Relaxed structures from a DFT study of Gd on Al's site in Al4Sb3As (P-43m)

They can include metastable forms and reference structures, such as a clean host or a free molecule. Learned potentials proposed many of the starting structures, and made any amorphous part.

A periodic cell (Al23As6GdSb18, charge +1, net moment 1 μB), relaxed in DD-RSH-CAM with forces of up to 0.12 eV/Å left:
48
Lattice="-6.0351 -6.0351 6.0351 -6.0351 6.0351 6.0351 -6.0351 0 -12.0703" pbc="T T T"
Sb -9.062 0.038 -9.032
Al -7.449 1.5 -7.494
Sb -8.607 -2.566 -6.354
As -5.923 0.13 -6.061
As -12.117 0.033 -5.97
Sb -9.034 3.032 -6.025
Gd -10.546 -4.509 -5.153
Al -10.588 1.452 -4.591
Al -13.529 -1.44 -4.497
Al -7.286 -1.251 -4.521
Sb -3.076 -0.026 -3.059
Sb -11.997 -2.976 -3.005
Sb -9.04 0.018 -3.008
Sb -12.036 3.025 -3.014
Sb -15.145 0.001 -2.935
Al -13.425 1.372 -1.454
Al -10.588 4.632 -1.459
Al -4.599 -1.452 -1.434
Al -10.577 -1.435 -1.413
Al -7.473 1.459 -1.437
Sb -8.976 -2.978 0.016
As -6.038 -0.009 0.006
Sb -9.054 3.028 -0.016
As -12.029 -0.013 0.052
Al -10.564 -4.494 1.448
Al -4.608 1.443 1.419
Al -13.507 -1.449 1.497
Al -7.456 -1.427 1.502
Al -10.588 1.469 1.46
Al -7.502 4.573 1.452
Sb -12.049 -3.013 3.049
Sb -9.058 0 3.044
Sb -15.055 0.059 3.022
Sb -12.054 3.018 3.016
Sb -6.08 2.953 2.985
Sb -6.053 -3.05 3.09
Al -7.595 -4.638 4.568
Al -10.616 -1.446 4.621
Al -4.682 -1.363 4.597
Al -13.487 1.453 4.61
Al -7.519 1.453 4.618
Al -4.646 4.474 4.563
As -6.331 5.742 5.876
Sb -9.039 -3.008 6.079
As -12.083 -0.019 6.065
Sb -9.15 2.95 6.059
Al -10.673 1.413 7.533
Al -7.62 4.468 7.545

A periodic cell (Al23As6GdSb18), relaxed in DD-RSH-CAM:
48
Lattice="-6.0351 -6.0351 6.0351 -6.0351 6.0351 6.0351 -6.0351 0 -12.0703" pbc="T T T"
Al -10.599 -1.399 -7.5
Al -7.496 1.497 -7.488
Sb -8.92 -2.846 -6.085
As -6.015 0.055 -6.066
As -12.063 0.013 -6.029
Sb -9.065 3.038 -6.018
Gd -10.698 -4.752 -4.698
Al -13.523 -1.407 -4.559
Al -7.415 -1.359 -4.568
Al -10.613 1.456 -4.585
Al -4.574 1.469 -4.626
Sb -3.063 -0.014 -3.082
Sb -6.035 -2.997 -3.008
Sb -15.094 0.029 -2.974
Sb -9.041 0.029 -3.009
Sb -12.054 3.033 -3.039
Sb -12.091 -2.862 -2.899
Al -4.581 -1.452 -1.455
Al -10.587 -1.365 -1.375
Al -13.485 1.491 -1.438
Al -7.477 1.47 -1.449
Al -10.615 4.565 -1.413
Sb -9.023 -2.984 0.018
As -6.036 -0.01 -0.026
Sb -9.066 2.986 0.028
As -12.066 0.047 0.052
Al -4.578 1.425 1.386
Al -7.492 4.566 1.444
Al -13.479 -1.465 1.471
Al -7.462 -1.432 1.47
Al -10.614 1.454 1.506
Sb -6.043 2.942 2.946
Sb -12.027 -3.033 3.021
Sb -6.025 -3.004 3.042
Sb -9.041 -0.006 3.043
Sb -3.006 0.036 2.979
Sb -14.917 -0.091 3.202
Al -7.566 -4.593 4.499
Al -4.609 4.493 4.496
Al -10.603 -1.451 4.604
Al -7.479 1.451 4.596
Al -13.445 1.479 4.667
As -6.316 5.76 5.757
Sb -9.025 -3.009 6.045
Sb -9.125 2.947 6.032
As -12.048 -0.023 6.08
Al -10.646 1.422 7.529
Al -7.58 4.495 7.464

A periodic cell (Al23As6GdSb18, charge -1, net moment 1 μB), relaxed in DD-RSH-CAM:
48
Lattice="-6.0351 -6.0351 6.0351 -6.0351 6.0351 6.0351 -6.0351 0 -12.0703" pbc="T T T"
Al -10.576 -1.397 -7.487
Al -7.456 1.508 -7.498
Sb -8.9 -2.834 -6.065
As -6.009 0.049 -6.057
As -12.051 0.007 -6.012
Sb -9.032 3.049 -6.021
Gd -10.761 -4.843 -4.952
Al -10.592 1.466 -4.59
Al -4.595 1.486 -4.617
Al -13.478 -1.459 -4.526
Al -7.403 -1.353 -4.544
Sb -3.072 0.029 -3.065
Sb -11.976 -2.968 -2.967
Sb -6.024 -3.001 -2.992
Sb -15.072 -0.001 -2.954
Sb -9.038 0.032 -2.994
Sb -12.031 3.041 -3.03
Al -4.557 -1.459 -1.45
Al -10.605 -1.38 -1.39
Al -13.482 1.503 -1.433
Al -7.467 1.47 -1.437
Al -10.586 4.609 -1.432
Sb -9.031 -2.962 0.041
As -12.073 0.042 0.045
As -6.026 -0.02 -0.028
Sb -9.06 3.006 0.023
Al -4.573 1.421 1.382
Al -13.531 -1.392 1.512
Al -7.453 -1.432 1.487
Al -10.613 1.455 1.492
Al -7.507 4.574 1.477
Sb -6.043 2.922 2.945
Sb -12.058 -3.003 3.028
Sb -9.044 0.002 3.046
Sb -2.993 0.05 2.987
Sb -6.007 -3.004 3.054
Sb -15.002 0.06 3.153
Al -7.567 -4.547 4.53
Al -4.599 4.461 4.505
Al -10.62 -1.438 4.612
Al -7.473 1.446 4.615
Al -13.46 1.491 4.69
As -6.441 5.635 5.655
Sb -9.043 -2.986 6.053
As -12.073 -0.021 6.096
Sb -9.132 2.921 6.058
Al -7.587 4.473 7.497
Al -10.647 1.392 7.55

A periodic cell (Al23As6GdSb18, charge +2), relaxed in DD-RSH-CAM:
48
Lattice="-6.0351 -6.0351 6.0351 -6.0351 6.0351 6.0351 -6.0351 0 -12.0703" pbc="T T T"
Al -7.514 1.579 -7.516
Al -10.606 -1.438 -7.435
As -12.046 0.016 -6.001
As -6.152 0.114 -5.992
Sb -9.1 3.131 -6.01
Sb -9.093 -3.025 -5.935
Gd -10.483 -5.345 -4.578
Al -13.427 -1.487 -4.55
Al -7.536 -1.415 -4.569
Al -10.614 1.493 -4.583
Al -4.604 1.5 -4.626
Sb -11.928 -3.097 -3.062
Sb -3.108 0.004 -3.085
Sb -12.096 3.09 -3.073
Sb -6.054 -2.994 -3.034
Sb -14.986 0.007 -2.984
Sb -9.078 0.044 -3.01
Al -10.62 -1.443 -1.47
Al -7.483 1.474 -1.481
Al -4.606 -1.425 -1.45
Al -13.522 1.557 -1.413
Al -10.83 4.652 -1.369
Sb -9.048 -2.953 0.028
As -6.042 0.034 -0.027
As -12.033 0.075 -0.031
Sb -9.02 3.111 -0.047
Al -13.431 -1.415 1.406
Al -7.444 -1.406 1.447
Al -1.565 -1.42 1.415
Al -4.578 1.459 1.396
Al -10.625 1.489 1.456
Al -7.463 4.635 1.475
Sb -6.001 -2.969 3.018
Sb -9.014 0.054 2.991
Sb -3.048 0.056 3.039
Sb -6.055 2.971 2.972
Sb -12.029 -2.963 3.055
Sb -14.634 -0.353 3.594
Al -7.607 -4.484 4.447
Al -10.578 -1.373 4.618
Al -7.446 1.449 4.623
Al -13.319 1.565 4.829
As -6.361 5.873 5.695
Sb -9.032 -2.966 6.044
Sb -9.088 2.996 5.994
As -11.938 0.017 6.178
Al -10.53 1.475 7.585
Al -10.647 -1.457 10.5

A periodic cell (Al23As6GdSb18, charge -2), relaxed in DD-RSH-CAM:
48
Lattice="-6.0351 -6.0351 6.0351 -6.0351 6.0351 6.0351 -6.0351 0 -12.0703" pbc="T T T"
Sb -9.018 0.067 -9.049
Al -7.356 1.613 -7.607
Al -10.607 -1.373 -7.48
As -6.044 0.086 -6.061
Sb -9.029 2.986 -6.063
Sb -9.056 -2.872 -5.982
Al -7.463 -1.352 -4.587
Al -10.602 1.441 -4.632
Al -4.578 1.471 -4.625
Al -13.42 -1.54 -4.413
Sb -11.75 -3.212 -3.235
Sb -11.983 3.107 -3.125
Sb -6.094 -2.981 -2.993
Sb -9.12 -0.016 -2.981
Sb -3.058 0.026 -3.028
Sb -15.079 0.01 -2.945
Sb -5.994 2.957 -2.939
Al -10.803 -1.487 -1.488
Al -13.452 1.716 -1.499
Al -4.607 -1.44 -1.45
Al -7.545 1.428 -1.422
Al -10.609 4.607 -1.399
Al -7.465 -4.524 -1.312
As -0.161 -0.064 -0.128
Sb -9.102 -2.902 0.017
As -6.057 -0.013 0.002
As -12.18 0.065 0.032
Sb -9.098 3.001 0.049
Gd -15.497 0.274 0.323
Al -1.507 -1.435 1.397
Al -4.558 1.418 1.4
Al -7.499 -1.418 1.498
Al -10.696 1.46 1.487
Al -7.532 4.602 1.469
Al -13.522 -1.514 1.638
Sb -6.123 2.89 2.937
Sb -9.105 0.009 3.047
Sb -6.047 -2.978 3.075
Sb -15.043 0.084 3.23
Al -4.755 4.442 4.497
Al -7.555 -4.555 4.598
Al -7.532 1.422 4.649
Al -10.645 -1.413 4.656
Sb -9.051 -2.935 6.099
As -12.066 0.014 6.128
As -6.08 -0.019 6.08
Sb -9.119 3.002 6.065
Al -10.634 1.445 7.576

A periodic cell (Al23As6GdSb18, charge -4), relaxed in DD-RSH-CAM with forces of up to 0.10 eV/Å left:
48
Lattice="-6.0351 -6.0351 6.0351 -6.0351 6.0351 6.0351 -6.0351 0 -12.0703" pbc="T T T"
Al -7.141 -1.262 -10.488
Sb -9.011 0.014 -9.066
Al -7.433 1.503 -7.534
Al -10.521 -1.389 -7.42
Al -10.524 4.512 -7.448
As -5.996 0.008 -6.091
As -12.039 0.03 -5.988
Sb -8.968 2.977 -5.966
Sb -9.041 -2.975 -5.889
Gd -11.157 -5.091 -5.29
Al -7.412 -1.402 -4.578
Al -4.636 1.478 -4.634
Al -13.456 -1.417 -4.469
Al -10.589 1.462 -4.519
Sb -11.931 -3.066 -3.073
Sb -5.998 -2.983 -2.953
Sb -9.011 -0.004 -2.964
Sb -3.072 0.113 -3.041
Sb -15.055 0.029 -2.922
Sb -12.026 2.951 -2.883
Al -4.451 -1.475 -1.394
Al -10.657 -1.439 -1.432
Al -7.453 1.479 -1.405
Al -10.506 4.587 -1.449
Al -13.519 1.487 -1.299
Sb -9.048 -2.962 0.031
As -5.99 -0.02 -0.042
As -12.072 -0.017 0.1
Sb -8.994 3.034 0.096
Al -4.552 1.406 1.415
Al -7.452 -1.388 1.462
Al -10.61 1.46 1.502
Al -13.571 -1.397 1.585
Al -7.436 4.639 1.577
Sb -5.96 -2.901 3.013
Sb -15.193 0.155 2.972
Sb -5.952 2.955 3.009
Sb -12.049 -2.989 3.06
Sb -9.025 0.029 3.082
Al -7.549 -4.353 4.515
Al -13.561 1.455 4.595
Al -10.647 -1.383 4.657
Al -7.459 1.507 4.669
As -6.735 5.482 5.15
Sb -9.071 -2.906 6.111
As -12.095 0.063 6.093
Sb -8.93 3.078 6.235
Al -10.583 1.457 7.535

A periodic cell (Al23As6GdSb18, charge -3, net moment 1 μB), relaxed in DD-RSH-CAM with forces of up to 0.12 eV/Å left:
48
Lattice="-6.0351 -6.0351 6.0351 -6.0351 6.0351 6.0351 -6.0351 0 -12.0703" pbc="T T T"
Sb -9.011 0.06 -9.044
Al -7.382 1.624 -7.58
Al -10.604 -1.374 -7.466
As -6.055 0.079 -6.061
Sb -9.056 2.98 -6.027
Sb -9.139 -2.87 -5.905
Al -7.487 -1.354 -4.596
Al -10.63 1.427 -4.609
Al -4.579 1.466 -4.631
Al -13.424 -1.54 -4.421
Sb -11.768 -3.199 -3.206
Sb -12.006 3.099 -3.101
Sb -6.104 -2.981 -3.001
Sb -15.087 0.003 -2.992
Sb -9.115 -0.014 -2.966
Sb -3.056 0.031 -3.027
Sb -5.98 2.949 -2.934
Al -10.797 -1.477 -1.47
Al -4.619 -1.434 -1.458
Al -13.502 1.739 -1.459
Al -7.551 1.444 -1.414
Al -10.611 4.626 -1.416
Sb -9.091 -2.926 0.004
As -6.067 -0.007 0.007
As -12.148 0.056 0.042
Sb -9.101 3.021 0.052
Gd -15.372 0.227 0.228
Al -1.476 -1.418 1.387
Al -4.554 1.413 1.403
Al -7.507 -1.43 1.498
Al -10.693 1.464 1.483
Al -7.523 4.609 1.466
Al -13.505 -1.516 1.648
Sb -6.121 2.891 2.936
Sb -6.041 -2.976 3.075
Sb -9.104 0.013 3.051
Sb -15.083 0.104 3.167
Al -4.743 4.449 4.486
Al -7.523 -4.581 4.597
Al -10.633 -1.424 4.663
Al -7.536 1.432 4.654
Al -13.512 1.481 4.686
As -6.128 5.993 5.934
Sb -9.034 -2.964 6.086
As -12.065 0.021 6.113
As -6.093 -0.021 6.071
Sb -9.119 3.024 6.058
Al -10.635 1.454 7.561
